Calculated properties

Q: What does DFT-PBEsol give for the (11-20) facet of wurtzite gallium(III) arsenide [P63mc] (10.0 Å thick film)?
A: The valence band maximum below the vacuum level is 5.11 eV.
Experimentally, GaAs (F-43m) has an ionisation energy of 5.5 eV (photoemission threshold).

Task: estimate the DFT (LDA) result for a nanosheet of HfSSe [C2/m] (2L).
Answer: valence band maximum below the vacuum level 5.94 eV

Q: What does rVV10 give for a nanosheet of ordered W0.5Mo0.5S0.5Te1.5 [C2/m] (2L)?
A: The valence band maximum below the vacuum level is 5.23 eV.

Task: estimate the DFT-PBE result for the (110) facet of AlSc2N3 [I4/mmm] (8.8 Å thick film).
Answer: valence band maximum below the vacuum level 3.61 eV

Task: estimate the PBE+D4 result for the (100) facet of Cd3F2Br4 [I4/mmm] (16.2 Å thick film).
Answer: valence band maximum below the vacuum level 7.25 eV

Task: estimate the DFT-PBEsol result for the (100) surface of GeSiO4 [P21] (4.3 Å film).
Answer: valence band maximum below the vacuum level 8.38 eV

Q: What does WC give for the (100) facet of La2Si3N4O3 [P-421m] (3.9 Å thick film)?
A: The valence band maximum below the vacuum level is 4.51 eV.

Q: What does PBE+D3(BJ) give for a nanosheet of ordered W0.5Mo0.5Se1.5Te0.5 [Pmc21] (1-layer-thick film) (remark: doubtful)?
A: The valence band maximum below the vacuum level is 5.25 eV.

Q: What does PBEsol+D3 give for a nanosheet of Janus SnSSe (3L) (remark: doubtful)?
A: The valence band maximum below the vacuum level is 6.32 eV.

Q: What does DFT-HSE06 give for a sheet of WMoTe4 [Cm] (3 layers) (remark: doubtful)?
A: The valence band maximum below the vacuum level is 4.98 eV.

Task: estimate the DFT-PBE result for the (100) facet of Fe2CaPAs [I4mm] (3.9 Å thick film) (remark: doubtful).
Answer: valence band maximum below the vacuum level 4.71 eV

Q: What does r2SCAN+D4 give for the (001) facet of rutile-type magnesium hydride (13.5 Å thick film)?
A: The valence band maximum below the vacuum level is 5.62 eV.

Q: What does DFT-PBE give for the (001) facet of pyrite-type osmium diselenide (5.9 Å thick film)?
A: The valence band maximum below the vacuum level is 4.72 eV.

Q: What does HSE06@PBE give for a sheet of CaH2O2 [P-3m1] (3 layers)?
A: The valence band maximum below the vacuum level is 6.21 eV.

Task: estimate the DFT-r2SCAN result for the (11-20) facet of ordered CaZnS1.5Se0.5 [P3m1] (10.4 Å thick film).
Answer: valence band maximum below the vacuum level 5.27 eV

Q: What does r2SCAN+rVV10 give for a sheet of WSTe [R3m] (1 layer) (remark: doubtful)?
A: The valence band maximum below the vacuum level is 4.49 eV.